First-principles data

| Formula | Space group | Case | Functional | Result | observed |
|---|---|---|---|---|---|
| Lu2Ag | I4/mmm | - | DFT (r2SCAN) | density 10.26 g/cm³; energy above competing phases 43 meV/atom; cohesive energy 4.01 eV/atom; states at Fermi level 0.65 per eV per atom | - |
| strontium iron oxide SrFe2O4 | No. 155 | - | r²SCAN+U | density 3.05 g/cm³; energy above competing phases 232 meV/atom | - |
| Y(OH)2F | No. 2 | - | r²SCAN+rVV10 | density 4.04 g/cm³; energy above competing phases 33 meV/atom; cohesive energy 5.26 eV/atom | - |
| iron nickel carbide FeNi3C | No. 221 | - | DFT (r2SCAN) | density 7.76 g/cm³; cohesive energy 5.06 eV/atom; states at Fermi level 0.812 per eV per atom | - |
| Ho-Au-Pb compound HoAuPb | No. 216 | - | vdW-DF3-opt2 | density 12.26 g/cm³; energy above competing phases -3 meV/atom; states at Fermi level 0.07 per eV per atom | - |
| SiO2 | No. 87 | - | DFT (r2SCAN) | density 3.54 g/cm³; energy above competing phases 211 meV/atom; cohesive energy 6.26 eV/atom | SiO2 (phase not stated): density = 2.65 g/cm³ (crystalline), cohesive energy = 6.43 eV per atom (heats of formation) |
| Pb2Fe3O6Cl | No. 2 | - | r²SCAN+U | density 5.92 g/cm³ | - |
| ZnAlPSe | Pbam | - | DFT (r2SCAN) | density 3.82 g/cm³; energy above competing phases 60 meV/atom; cohesive energy 3.48 eV/atom | - |
| barium zinc sulfide BaZnS2 | No. 62 | - | DFT (PBEsol) | density 4.62 g/cm³ | - |
| LuOCl | No. 166 | - | DFT (r2SCAN) | density 6.65 g/cm³; energy above competing phases -94 meV/atom; cohesive energy 6.21 eV/atom | - |
| gold chloride AuCl | No. 138 | - | r²SCAN+D4 | density 7.75 g/cm³ | AuCl (I41/amd): density = 7.57 g/cm³ |
| Li2Ca6Fe2N5 | C2/m | - | DFT (r2SCAN) | density 2.83 g/cm³; energy above competing phases 53 meV/atom; cohesive energy 4.00 eV/atom | - |
| PtSbS | P213 | - | DFT (r2SCAN) | density 9.52 g/cm³; energy above competing phases 29 meV/atom; cohesive energy 4.19 eV/atom; states at Fermi level 0.42 per eV per atom | - |
| Y6Bi2Se5S7 | Pm | - | r²SCAN+D4 | density 4.64 g/cm³ | - |
| Pb2AlAsO6 | R3 | - | r²SCAN+rVV10 | density 6.88 g/cm³; energy above competing phases 47 meV/atom; cohesive energy 4.91 eV/atom | - |
| Ag9Te | P3 | no spin | r²SCAN+rVV10 | density 9.49 g/cm³; cohesive energy 3.09 eV/atom; states at Fermi level 0.239 per eV per atom | - |
| strontium iron selenide Sr7Fe2Se10 | No. 12 | - | DFT (r2SCAN) | density 4.54 g/cm³; cohesive energy 4.27 eV/atom | - |
| sodium ruthenium iridium oxide NaRuIrO6 | No. 149 | - | DFT (r2SCAN) | density 5.96 g/cm³; energy above competing phases 36 meV/atom; cohesive energy 4.57 eV/atom | - |
| FeNiAl2 | Fm-3m | - | DFT (r2SCAN) | density 5.91 g/cm³; cohesive energy 4.57 eV/atom; states at Fermi level 0.31 per eV per atom | - |
| MnCrO2(OH)2 | No. 43 | - | r²SCAN+U | density 4.46 g/cm³; energy above competing phases 19 meV/atom | - |
| (C2H4O)(Br2) | No. 2 | - | r²SCAN+D4 | density 2.50 g/cm³; energy above competing phases 238 meV/atom | - |
| Li-Sr-Rh compound LiSr2Rh3 | No. 166 | - | DFT (PBEsol) | density 7.21 g/cm³; states at Fermi level 0.90 per eV per atom | - |
| thulium aluminum antimonide Tm5Al2Sb | No. 69 | - | DFT (r2SCAN) | density 8.36 g/cm³; energy above competing phases 8 meV/atom; states at Fermi level 0.63 per eV per atom | - |
| scandium vanadium oxide ScVO4 | No. 63 | - | DFT (r2SCAN) | density 3.40 g/cm³; energy above competing phases 13 meV/atom; cohesive energy 6.47 eV/atom | ScVO4 (I41/amd): density = 3600 kg/m³ |
| potassium bismuth titanium oxide KBiTi2O6 | No. 123 | - | r²SCAN+U | density 6.16 g/cm³; energy above competing phases 43 meV/atom | K0.5Bi0.5TiO3 (alloy, tetragonal, P4mm): density = 5.77 g/cm³ (ceramic, 298 K, X-ray density, powder XRD Rietveld) |
| CsAuO | I4/mmm | - | DFT (r2SCAN) | density 7.09 g/cm³; energy above competing phases -76 meV/atom; cohesive energy 3.26 eV/atom | CsAuO (tetragonal, KAgO type, I-4): density = 7.21 g/cm³ (X-ray) |
| barium manganese oxide Ba3Mn2O8 | No. 166 | - | DFT (r2SCAN) | density 5.34 g/cm³; energy above competing phases -63 meV/atom; cohesive energy 5.28 eV/atom | density = 5.25 g/cm³ |
| distorted inverse spinel LiCuVO4 | - | - | DFT (r2SCAN) | density 4.34 g/cm³; energy above competing phases 3 meV/atom; cohesive energy 5.10 eV/atom | - |
| Zn2B2O5 | No. 2 | - | DFT (r2SCAN) | density 4.45 g/cm³; energy above competing phases 53 meV/atom; cohesive energy 5.44 eV/atom | - |
| silver copper vanadium fluoride Ag2CuV2F14 | No. 4 | - | r²SCAN+U+rVV10 | density 4.49 g/cm³; energy above competing phases 19 meV/atom | - |
| potassium lead vanadium oxide KPbVO4 | No. 40 | - | DFT (r2SCAN) | density 5.02 g/cm³; energy above competing phases 41 meV/atom; cohesive energy 5.00 eV/atom | - |
| Ba-Pd-Hg compound Ba6PdHg3 | No. 71 | - | DFT (r2SCAN) | density 6.36 g/cm³; cohesive energy 2.22 eV/atom; states at Fermi level 0.986 per eV per atom | - |